DFT results

1. interstitial H near the interface of nitrided SiO2 on 4H-SiC(11-20), 3.8 Å deep in the amorphous SiO₂ measured from interface #2, number of bonds: 1 to N for charge +1 e, 1 to Si for charge -1 e: hybrid DFT (HSE06) (remark: one site in one model) net spin polarization N↑ − N↓ in charge state -1 0.00 Bohr magnetons, closest-neighbor bond length of the H atom, to Si, charge state -1 1.491 Å, partial charge of the hydrogen atom from intrinsic atomic orbitals, charge state -1 -0.23 e
2. monoclinic zirconium oxide [P2₁/c, No. 14], La-for-Zr substitution, charge 0, spin 1/2, about C1 symmetry, nucleus: O with 1 O at 2.10 Å and 4 Zr at 2.21 to 2.47 Å, 2.1 Å from the atom with the most spin: r2SCAN on HSE06 geometries (remark: a lower, rearranged state exists) ¹⁷O quadrupole coupling constant -6.65 MHz, ∫(ρ↑ − ρ↓) dV over the atom's Voronoi cell 0.432 electrons
3. removal of one bromine atom from an isolated YBr₃ molecule to leave YBr₂: B2GP-PLYP-D3(BJ)//ωB97X-D3(BJ) (remark: not checked against measurements) bond dissociation energy at 0 K 4.59 eV
4. α-Al2O3 [R-3c], F on O's site next to F on O's site, charge -2, atom: Al with 3 O at 1.94 to 2.15 Å, 1.2 Å from the defect: DFT (r2SCAN) (remark: the vacancy's electrons may be shared out unevenly) QTAIM atomic charge of Al in the ground state 2.12 e, shift in the QTAIM atomic charge of Al from its value in the defect-free crystal -0.39 e
5. beta-silicon nitride, C-for-Si substitution complexed with a B-for-Si substitution, charge +1, spin 1, about Cs symmetry, nucleus: B with 4 N at 1.55 to 1.61 Å, part of the defect, 1.61 Å from the atom with the most spin: hybrid DFT (HSE06) (remark: in a test radical the isotropic part was over 25% off the all-electron value) principal ¹¹B hyperfine coupling constant of smallest magnitude -9.07 MHz, intermediate-magnitude principal value of the ¹¹B hyperfine tensor -17.0 MHz, largest-magnitude principal value of A(¹¹B) -17.5 MHz, core-polarization contribution to the ¹¹B isotropic hyperfine coupling constant 1.38 MHz
6. rock salt Al0.67Sc0.33N with Be on 6.25% of the cation sites and compensating vacancies on 2.08% of the N sites, stress-free, one quasi-random Al29Sc16Be3N47 cell: r2SCAN+rVV10 (remark: not checked against measurements) a 4.215 Å
7. half-Heusler NiSbZn: hybrid DFT (HSE06) (remark: not checked against measurements) ρ₀λ product (constant mean free path approximation) 9.88 ×10⁻¹⁶ Ω m²
8. aqueous cleavage of the Si-O bond of Si(OH)2-O in the ring Si(OH)2O(Si(OH)2O)2 (a cluster model of strained SiO2) by OH⁻, with 3 extra explicit water molecules and 1 M etchant, via an associative route other than the lowest route identified: r2SCAN-D4/SMD//B3LYP-D4 (remark: this method missed its lab check) Gibbs free energy of activation ΔG‡ at 25 °C for the greatest climb from the reactants or any previously reached minimum 56.8 kJ/mol